Q: What does RPBE//r2SCAN+rVV10 give for the reaction O-H* + SiPh(OMe)3 → O-SiPh(OMe)2* + MeOH (first ligand exchange) on alpha-cristobalite SiO2 (101) surface, single silanol coverage 4.9 /nm² (periodic surface cell, 1.63 nm²) (remark: r2SCAN+rVV10 missed its lab check on barriers; a higher saddle may lie on the way)?
A: The surface reaction barrier from the adsorbed reactant, E_act is 1.55 eV, the ETS relative to separated reactants is 1.60 eV, the Eb,rev referenced to the adsorbed products is 1.73 eV and the effective energy barrier including the desorption step (largest climb from any state to any later state) is 1.60 eV.

Q: What does HSE06-D3(BJ)//r2SCAN+rVV10 give for the reaction SiH4(g) → SiH3* + H* (dissociative adsorption) at the two atoms of one dimer (bare Si and bare Si) on otherwise Cl-passivated Si(001)-2×1 surface (periodic surface cell, 2.36 nm²) (remark: r2SCAN+rVV10 missed its lab check on barriers)?
A: The surface reaction barrier from the adsorbed reactant, E_act is 0.25 eV, the ETS relative to separated reactants is -0.43 eV and the reverse activation energy is 2.07 eV.